Computed values

solid C14H36GeN8 (SMILES CN(C)C(=[N][Ge]([N]=C(N(C)C)N(C)C)([N](C)C)[N](C)C)N(C)C), crystal of discrete molecules packed in P21/c, 4 f.u. in the primitive cell
functional: rev-vdW-DF2
remark: this method missed its lab check on differences between like compounds; this functional's sublimation energies depend on the pseudopotentials
electronic energy change on sublimation (no vibrational terms): 137.2 kJ mol⁻¹
ΔH_sub(298 K) estimated as ΔE_static − 2RT: 132.2 kJ mol⁻¹
crystal dissociation energy into unrelaxed monomers: 149.0 kJ mol⁻¹
monomer relaxation energy E(optimized) − E(crystal geometry): -11.8 kJ mol⁻¹

solid Zr(C7H7)(C5H4Me) (C7H7 has SMILES C1=CC=C[CH-]C=C1), molecular crystal, space group P21/c, 4 formula units per primitive cell
functional: r2SCAN-D4//rev-vdW-DF2
remark: the same calculation in rev-vdW-DF2 missed its lab check on differences between like compounds
electronic energy change on sublimation (no vibrational terms): 94.3 kJ mol⁻¹
heat of sublimation at 298 K: 88.7 kJ mol⁻¹
D4 dispersion correction to the static sublimation energy: 54.3 kJ mol⁻¹

solid Al2(C12H18N2O2)(Me)4 (C12H18N2O2 has SMILES CC([O-])=CC(C)=NCCN=C(C)C=C(C)[O-]), molecular crystal, space group P-1, 1 formula unit per primitive cell
functional: r2SCAN+rVV10//rev-vdW-DF2
remark: the same calculation in rev-vdW-DF2 missed its lab check on differences between like compounds
electronic energy change on sublimation (no vibrational terms): 169.0 kJ mol⁻¹
heat of sublimation at 298 K: 163.9 kJ mol⁻¹

solid Lu(C2H12B2N)3(thf) (C2H12B2N has SMILES [BH3-][N+]([BH3-])(C)C), crystal of discrete molecules packed in P21/c, 4 f.u. in the primitive cell
functional: PBE0-D4//rev-vdW-DF2
remark: the same calculation in rev-vdW-DF2 missed its lab check on differences between like compounds
electronic energy change on sublimation (no vibrational terms): 127.5 kJ mol⁻¹
ΔH_sub(298 K) estimated as ΔE_static − 2RT: 122.5 kJ mol⁻¹
D4 dispersion correction to the static sublimation energy: 131.5 kJ mol⁻¹

solid Ti(C16H22N2Si)(NMe2)2 (C16H22N2Si has SMILES Cc1c(C)c(C)[c-]([Si](C)(C)[N-]c2ccccn2)c1C), molecular crystal, space group P21/c, 4 formula units per primitive cell
functional: r2SCAN-D4//rev-vdW-DF2
remark: the same calculation in rev-vdW-DF2 missed its lab check on differences between like compounds
electronic energy change on sublimation (no vibrational terms): 127.6 kJ mol⁻¹
ΔH_sub(298 K) estimated as ΔE_static − 2RT: 122.6 kJ mol⁻¹
D4 dispersion correction to the static sublimation energy: 86.6 kJ mol⁻¹

sublimation Hf2(C6H18N4Si)2(NMe2)4(s) → Hf2(C6H18N4Si)2(NMe2)4(g) (C6H18N4Si has SMILES CN(C)[Si]([N-2])(N(C)C)N(C)C), crystal of discrete molecules packed in P21/c, 2 f.u. in the primitive cell
functional: r2SCAN-D4//rev-vdW-DF2
remark: the same calculation in rev-vdW-DF2 missed its lab check on differences between like compounds
electronic energy change on sublimation (no vibrational terms): 168.6 kJ mol⁻¹
heat of sublimation at 298 K: 165.1 kJ mol⁻¹
D4 dispersion correction to the static sublimation energy: 113.8 kJ mol⁻¹

sublimation Al2(C7H17N2O)2(Me)4(s) → Al2(C7H17N2O)2(Me)4(g) (C7H17N2O has SMILES CN(C)CC([O-])CN(C)C), molecular crystal, space group P-1, 1 formula unit per primitive cell, hypothetical packing copied from the In analogue, an ordered model of a disordered crystal
functional: rev-vdW-DF2
remark: this method missed its lab check on differences between like compounds; this functional's sublimation energies depend on the pseudopotentials
electronic energy change on sublimation (no vibrational terms): 132.7 kJ mol⁻¹
ΔH_sub(298 K) estimated as ΔE_static − 2RT: 127.8 kJ mol⁻¹
crystal dissociation energy into unrelaxed monomers: 155.5 kJ mol⁻¹
monomer relaxation energy E(optimized) − E(crystal geometry): -22.8 kJ mol⁻¹

solid C8H22Cl2N2Si3 (SMILES C[Si](C)(C)N1CCN([Si](C)(C)C)[Si]1(Cl)Cl), molecular crystal, space group Pbcn, 4 formula units per primitive cell
functional: rev-vdW-DF2
remark: this method missed its lab check on differences between like compounds; this functional's sublimation energies depend on the pseudopotentials
electronic energy change on sublimation (no vibrational terms): 109.6 kJ mol⁻¹
ΔH_sub(298 K) estimated as ΔE_static − 2RT: 104.7 kJ mol⁻¹
crystal dissociation energy into unrelaxed monomers: 112.3 kJ mol⁻¹
monomer relaxation energy E(optimized) − E(crystal geometry): -2.6 kJ mol⁻¹